Computed values

We ran r2SCAN with independent particles and G0W0's gap, at long wavelengths on BaWS4 (I4_1/a, no. 88) (gap: G0W0, wavelength: 589, thickness: 500) and found that its independent-particle refractive index in the long-wavelength limit is 2.36 and its long-wavelength birefringence in the independent-particle approximation is 0.033.
We ran r2SCAN on the (111) face of KTaN2 (I-42d, no. 122) (remark: may be polar) and found that its surface energy is 1.65 J m⁻².